First-principles data

[SCAN+rVV10] Ca2AuCuP2 (P-6m2), Mn substituting for Au, 1 in 4: DOS near E_F (about ±0.4 eV) = 0.231 states/eV per atom, spin polarisation in the vicinity of the Fermi level = -30.52 %, total magnetic moment per cell = 3.558 Bohr magnetons, maximum site-projected spin moment = 3.183 Bohr magnetons
[r²SCAN+SOC] trigonal intermetallic BaCa3Pd8 (P3m1), neutral calcium-on-palladium antisite (site 1 of 4), 36-atom simulation cell: DOS near E_F (about ±0.4 eV) = 0.361 states/eV per atom
[HSE06 hybrid DFT] tetragonal Cs4CaF5 (cesium calcium fluoride) (I4/m), neutral vacant cesium site, 30-atom simulation cell: DOS near E_F (about ±0.4 eV) = 0.140 states/eV per atom
[TM] tetragonal intermetallic Ir2RhNiAl4 (P4mm), neutral nickel-on-iridium antisite (8-fold site), 32-atom simulation cell: DOS near E_F (about ±0.4 eV) = 0.354 states/eV per atom
[r2SCAN meta-GGA] monoclinic intermetallic MnFe6Co7 (P2/m), substitutional silver on the iron site (site 1 of 3), Ag doping level: 8.33%: DOS near E_F (about ±0.4 eV) = 0.541 states/eV per atom, spin polarisation in the vicinity of the Fermi level = -51.74 %, total magnetic moment per cell = 62.69 Bohr magnetons, maximum site-projected spin moment = 3.288 Bohr magnetons
[HSE06 hybrid DFT] tetragonal Ca2PtAuN (calcium platinum gold nitride) (P4/mmm), neutral platinum-on-gold antisite, 30-atom simulation cell: DOS near E_F (about ±0.4 eV) = 0.344 states/eV per atom
[HISS] hexagonal La2Cu2GeSn (P-6m2), substitutional arsenic on the germanium site, 1-in-4 replacement: DOS near E_F (about ±0.4 eV) = 0.391 states/eV per atom
[HISS] tetragonal intermetallic Hf4MnRh3 (P4/mmm), substitutional platinum on the rhodium site (next to 8 Hf and 6 Rh), 1-in-12 replacement: DOS near E_F (about ±0.4 eV) = 0.477 states/eV per atom
[SOGGA] TiMoGe4 (C2/m): DOS near E_F (about ±0.4 eV) = 0.388 states/eV per atom
[DFT (PBEsol)] CoNi2Sb (P4/mmm), Sn substituting for Sb, 25% Sn: DOS near E_F (about ±0.4 eV) = 1.010 states/eV per atom
[HSE06 hybrid DFT] tetragonal NbMoO4 (niobium molybdenum oxide) (I-4m2): DOS near E_F (about ±0.4 eV) = 0.213 states/eV per atom
[r2SCAN meta-GGA] monoclinic BiIn2SbO4 (P2/m) (remark: doubtful): DOS near E_F (about ±0.4 eV) = 0.157 states/eV per atom